DFT results

MgTiRu₂ intermetallic in P4/mmm, No. 123 was studied in r²SCAN, where its density of states N(E) averaged over approximately E_F ± 0.2 eV equals 0.881 states/eV per atom, its average Fermi velocity equals 4.115 10⁵ m/s, its intraband plasma frequency ω_p (isotropic average) equals 6.195 eV, its basal-plane Drude plasma energy ħω_p equals 6.232 eV, its Drude plasma frequency for light polarized along c equals 6.120 eV and its direction-averaged ρλ equals 6.991 10⁻¹⁶ Ω m².

ScBiO₃ (scandium bismuth oxide) in R3̄, No. 148 was studied in PBEsol, where its softest optical mode frequency at q = 0 (negative if unstable) equals 94.76 cm⁻¹, its lattice thermal conductivity (κ_xx + κ_yy + κ_zz)/3 at 300 K equals 2.799 W/m·K, its κ_lat ⊥ c at 300 K equals 3.000 W/m·K, its lattice contribution to the c-axis thermal conductivity at 300 K equals 2.398 W/m·K and its isotropic average of the lattice thermal conductivity tensor at 300 K in the absence of isotopic disorder equals 2.800 W/m·K.

cerium oxyselenide (Ce₂O₂Se) in P3̄m1, No. 164 (in the unit cell of Ce₂O₂S) was studied in PBEsol, where its magnetic moment per atom equals 0.39 μB/atom.

VRh3 in Pm-3m (+1.5% uniaxial strain along [111]) was studied in HSE06, where its calculated energy band gap equals 0.00 eV.

Within HISS, Ca₂YGa₃ intermetallic in P4/mmm, No. 123 is found to have a calculated energy band gap of 0.00 eV.

Hf₄N₂AsTe in P6̄m2, No. 187 was studied in r2SCAN+D3(BJ), where its volume equals 15.9 Å³ per atom.

Cd₃GeN in Pm3̄m, No. 221 was studied in HSE06, where its softest optical mode frequency at q = 0 (negative if unstable) equals -27.62 cm⁻¹.

CsBaF₃ (cesium barium fluoride) in R3c, No. 161 was studied in r²SCAN (remark: doubtful), where its hole effective mass (harmonic mean over directions) equals 2.188 m_0.

Ba₂Hf₃S₈ (barium hafnium sulfide) in C2/m, No. 12 was studied in GLLB-SC (remark: doubtful), where its hole effective mass (harmonic mean over directions) equals 1.660 m_0.

Within r²SCAN, AlGaTe₃ (aluminum gallium telluride) in Cc, No. 9 is found to have an enthalpy of formation of -0.47 eV atom⁻¹.

Within r²SCAN, Hf₄InAl intermetallic in P6̄m2, No. 187 is found to have a softest optical mode frequency at q = 0 (negative if unstable) of 61.09 cm⁻¹.

RbCdIrBrCl5 in P1 was studied in HSE06, where its mean separation ⟨d⟩ between bromine and its 2 closest neighbors equals 2.620 Å.

LaFBr₂ in P6₃/mmc, No. 194 (uniaxially strained by -1.5% along [112̄0]) was studied in r2SCAN+D3(BJ) (remark: without LO-TO splitting), where its highest optical phonon frequency at Γ equals 322 cm⁻¹.

PtHfSe₂Te₂ in C2/m, No. 12 was studied in rVV10, where its volume equals 26.2 Å³ per atom.

Cs2MoBr5 in P4/mmm was studied in PBEsol (remark: not the ground state), where its magnetic moment per atom equals 0.38 μB/atom.

Within PET-OMat-S (machine-learned potential), Y2HfGa5 in I4mm is found to have a C44 of 2.57 GPa, a polycrystalline Poisson's ratio ν (Hill average) of 0.414, a longitudinal sound velocity v_l (polycrystalline) of 3.631 km/s, a transverse elastic wave velocity in the polycrystal of 1.387 km/s and an elastic Debye temperature θ_D of 172.2 K.

sodium sulfhydrate (NaHS) in I4/m, No. 87 ((001) in-plane biaxial strain of +2.4%) was studied in PBEsol, where its softest optical mode frequency at q = 0 (negative if unstable) equals 32.48 cm⁻¹, its mean electronic dielectric constant ε_∞ equals 3.644, its polarization-averaged long-wavelength refractive index equals 1.909 and its signed birefringence (n_ε − n_ω) equals -0.114.

Within r²SCAN, Ir₃Ru₃Ti₃Cd₂Mg in Imm2, No. 44 is found to have a volume of 15.1 Å³ per atom.

WFe₃Si₂ (tungsten iron silicide) in P4/mmm, No. 123 (uniaxially strained by -0.75% along [100]) was studied in PBEsol, where its density of states N(E) averaged over approximately E_F ± 0.2 eV equals 0.549 states/eV per atom, its total energy per atom referenced to zero strain equals 0.892 meV/atom and its uniaxial stress (tension positive) equals -3.281 GPa.

Y₂C₃N₆ in C2/m, No. 12 was studied in HSE06, where its calculated energy band gap equals 3.61 eV.

Within r²SCAN, Pt3S2 in R32 is found to have a softest optical mode frequency at q = 0 (negative if unstable) of 97.55 cm⁻¹.

Within r²SCAN, BeZnSnSiP4 in I-4 (on the lattice of BeCdSnSiP4) (remark: without LO-TO splitting) is found to have a highest optical phonon frequency at Γ of 491 cm⁻¹.

CdHgZn2Te4 in I-4 was studied in PET-OMAD-S (machine-learned potential), where its enthalpy of formation equals -0.33 eV atom⁻¹.

Rb2LiYF6 in Fm-3m was studied in PET-OMat-S (machine-learned potential), where its volume equals 16.4 Å³ per atom.

Cu₂AlSi₂ (copper aluminum silicide) in P3̄m1, No. 164 was studied in OFR2, where its density of states N(E) averaged over approximately E_F ± 0.2 eV equals 0.350 states/eV per atom.

Ag₄SiGeTe₆ in Cm, No. 8 was studied in MACE-MPA-0 (machine-learned potential), where its volume equals 32.2 Å³ per atom.

TaVCo₂Sb₂ (tantalum vanadium cobalt antimonide) in P4̄m2, No. 115 was studied in PBEsol (remark: without LO-TO splitting), where its highest optical phonon frequency at Γ equals 263 cm⁻¹.

calcium dioxide (CaO₂) in C2/c, No. 15 ((001) in-plane biaxial strain of -3%) was studied in PET-OMat-S (machine-learned potential), where its total energy per atom referenced to zero strain equals 14.17 meV/atom and its average of the two in-plane principal stresses (tension taken as positive) equals -6.137 GPa.

strontium metavanadate (SrV₂O₆) in C2/m, No. 12 (in the unit cell of BaV₂O₆) was studied in HSE06, where its softest optical mode frequency at q = 0 (negative if unstable) equals 88.84 cm⁻¹.

cadmium gallium oxide (CdGa₂O₄) in P4̄2m, No. 111 ((001) in-plane biaxial strain of +2.4%) was studied in r²SCAN, where its total energy per atom referenced to zero strain equals 7.297 meV/atom and its average of the two in-plane principal stresses (tension taken as positive) equals 3.373 GPa.

InGa₃P₄ (indium gallium phosphide) in Pmm2, No. 25 was studied in B1WC, where its calculated energy band gap equals 2.24 eV.

Within r²SCAN, La₂Zn₃InAl₄ intermetallic in Amm2, No. 38 is found to have an enthalpy of formation of -0.48 eV atom⁻¹.